Simulation summary

Ga3AlP2Sb2 in Cmm2, no. 35 by r2SCAN (remark: doubtful) → electron band mass 0.17 m_e